DFT results

[r2SCAN meta-GGA] BiF₆Ni [R3̄, No. 148], Zn incorporated on the Ni sublattice, 1 in 4 (remark: doubtful: the cells may differ in a second way, such as a distortion that only some of them made, so their differences needn't come from the stated change): net spin moment of the cell = 2.025 μB, largest spin moment on one atom = 0.888 μB
[r²SCAN+D3(BJ)] (100)-oriented Hf₅N₄ surface [I4/m, No. 87], 10.6 Å film: work function = 2.8 eV
[r2SCAN meta-GGA] C₅MoTa₂Zr₂ [C2/m, No. 12], neutral missing C atom (next to 3 Mo and 3 Zr), 30-atom cell: mean outward shift of the defect site's first shell of neighbours = 0.152 Å, largest shift of a host atom = 0.227 Å
[rVV10] Te₈TiWZr₂ [C2/m, No. 12]: lowest optical phonon at the zone centre (negative if imaginary) = 46.50 cm⁻¹
[r2SCAN meta-GGA] B₃CV₆ [C2/m, No. 12]: density = 5.662 g/cm³, mean distance to the nearest neighbour = 2.037 Å, lattice constant a = 9.409 Å, lattice constant b = 2.955 Å, lattice constant c = 7.387 Å, β of the conventional cell = 90.24 °
[DFT (PBEsol)] (101̄0)-oriented HgS₂Sn surface [P3̄m1, No. 164], 12.6 Å film: surface energy = 0.3 J/m²
[HSE06 hybrid DFT] Ni₂O₈SrV₂ [R3̄, No. 148]: computed widest gap near the Fermi level = 4.291 eV, computed gap between filled and empty levels = 4.291 eV, largest spin moment on one atom = 1.730 μB
[HSE06 hybrid DFT] GeInPt₅ [P4/mmm, No. 123]: density of states within about 0.4 eV of the Fermi level = 0.322 states/eV per atom
[v2-sregTM] Sr4AsPClBr [P2/m] (remark: doubtful): hole mass (harmonic mean over directions) = 0.811 m_e
[DFT (PBEsol)] (010)-oriented Al₃As₄Ga₂Sb surface [Imm2, No. 44], 4.1 Å film: ionization potential = 5.0 eV
[DFT-LDA] B-type scandium(III) oxide, Se incorporated on the O sublattice (site 3 of 5), 1 in 27: computed widest gap near the Fermi level = 2.445 eV, computed gap between filled and empty levels = 2.445 eV [expt.: undoped Sc2O3 (Ia-3): band gap = 5.7 eV]
[MACE-MPA-0 (machine-learned potential)] CoNi₂Pt₂ [R3m, No. 160]: formation energy = 0.0 eV per atom
[OFR2] WMo3S2Te6 [Cm], neutral Mo vacancy (site 3 of 3), 24-atom cell, from the pure elements (remark: doubtful: it includes the strain energy of another functional's geometry): formation energy = 3.2 eV
[rMS-RPBEl] nickel(II) aluminate [I4₁/amd, No. 141]: density of states within about 0.4 eV of the Fermi level = 0.429 states/eV per atom, spin polarisation near the Fermi level = -100 %, largest spin moment on one atom = 1.645 μB
[r2SCAN meta-GGA] dicalcium stannate [Pbam, No. 55], Mo incorporated on the Ca sublattice, 1 in 8 (remark: doubtful: the moment doesn't fit the electron count, so bands are partly filled on this k-mesh): net spin moment of the cell = 2.768 μB, largest spin moment on one atom = 1.849 μB
[HSE06 hybrid DFT] AsCa₂Cs₂P [P4mm, No. 99], Bi incorporated on the P sublattice, 25% Bi: lattice constant a = 5.200 Å, lattice constant c = 8.341 Å, mean distance from the doped site to its 4 nearest neighbours = 3.217 Å, change in volume per atom = 3.887 %
[r²SCAN+SOC] (110)-oriented B₂Pt₅ surface [C2/c, No. 15], 9.0 Å film: work function = 5.1 eV
[HSEsol] (100)-oriented CuK₂S₄V surface [Fddd, No. 70], 4.0 Å film: electron affinity = 3.5 eV
[HISS] Fe2Co3Pt4 [C2/m], Mn substituting for Fe, 25% Mn (remark: doubtful: the cells may be in different spin or electronic states, so their differences needn't come from the stated change): density of states within about 0.4 eV of the Fermi level = 0.264 states/eV per atom, spin polarisation near the Fermi level = -26.43 %, net spin moment of the cell = 29.26 μB
[DFT (PBEsol)] potassium tetrafluoropalladate(II) [P4/mmm, No. 123], neutral missing K atom, 28-atom cell, from the pure elements: formation energy = 4.3 eV
[r²SCAN+rVV10] Cu [C2/m], Pd substituting for Cu (site 1 of 2), 1 in 27 (remark: doubtful: it includes the strain energy of another functional's geometry): substitution energy = -0.4 eV
[DFT (PBEsol)] CdHg₃MgS₅ [R3m, No. 160]: formation energy = -0.5 eV per atom
[DFT-LDA] CuZr₈ [I4/mmm, No. 139] (remark: doubtful: it includes the strain energy of another functional's geometry): formation energy = 0.1 eV per atom
[optPBE-vdW] (110)-oriented PdRh₅ surface [P4/mmm, No. 123], 5.7 Å film: computed band gap = 0.0 eV
[DFT (PBEsol)] Cd₂HgS₃ [P3m1, No. 156], neutral Hg-on-Cd antisite defect (site 2 of 2), 24-atom cell: computed widest gap near the Fermi level = 0.224 eV, computed gap between filled and empty levels = 0.224 eV
[DFT (PBEsol)] CoGa₂Ir [Fm3̄m, No. 225], neutral H interstitial, 32-atom cell, from the pure elements: formation energy = 1.0 eV
[vdW-DF-C09] Al₃In₂Sb₅ [I4̄m2, No. 119], neutral missing Al atom (site 2 of 2), 30-atom cell, from the pure elements (remark: doubtful: it includes the strain energy of another functional's geometry): formation energy = 2.3 eV
[SCAN] (010)-oriented AcLaS₄ surface [Cm, No. 8], 12.9 Å film: electron affinity = 2.6 eV
[r2SCAN meta-GGA] CoNi₆Pt₇ [C2/m, No. 12], Cu incorporated on the Pt sublattice (site 1 of 4), 1 in 21: lattice constant a = 8.159 Å, lattice constant b = 3.816 Å, lattice constant c = 11.99 Å, mean distance from the doped site to its 12 nearest neighbours = 2.620 Å, change in volume per atom = -0.479 %
[DFT (PBEsol)] Ga₂O₅Si [Cmcm, No. 63]: static dielectric constant = 26
[HSE06 hybrid DFT] HfIrPdSc [F4̄3m, No. 216]: computed band gap = 0.0 eV
[DFT (PBEsol)] hafnium germanate [I4₁/amd, No. 141], In incorporated on the Ge sublattice, 1 in 8: net spin moment of the cell = 1 μB, largest spin moment on one atom = 0.116 μB